First-principles data

Task: estimate the PBE result for Cu$_2$CoAl (P$\bar{3}$m1, no. 164) (uniaxially strained by +1.5% along [0001]).
Answer: volume 12.6 Å³/atom

Task: estimate the PBEsol result for β-CuPd (remark: without LO-TO splitting).
Answer: highest zone-center phonon frequency 223 cm-1

Q: What does r²SCAN give for SnSi$_2$O$_6$ (C222, no. 21) (2 GPa)?
A: The calculated band gap is 3.97 eV.

Q: What does LDA give for Al$_3$InGaN$_5$ (R3m, no. 160) (remark: doubtful)?
A: The hole mass (harmonic mean over directions) is 1.263 m_e.

Task: estimate the PW91 result for BiScSTe$_2$ (R3m, no. 160).
Answer: mean electron effective mass 0.67 m_e

Q: What does PBEsol give for Ba2TiNbO6 (P4/mmm)?
A: The density is 6.512 g/cm³, the mean distance to the nearest neighbour is 2.165 Å, the lattice constant a is 4.025 Å, the lattice constant c is 8.050 Å and the mean distance from the Ba site to its 12 nearest neighbours is 2.847 Å.

Q: What does PBE+D3(BJ) give for NbWS$_4$ (P$\bar{6}$m2, no. 187) (+3% equibiaxial strain in (0001))?
A: The volume is 19.0 Å³/atom.

Task: estimate the MACE-MPA-0+D3(BJ) (machine-learned potential) result for YSc$_2$N$_3$ (C2/m, no. 12) (+0.5% equibiaxial strain in (001)) (remark: without LO-TO splitting).
Answer: highest zone-center phonon frequency 625 cm-1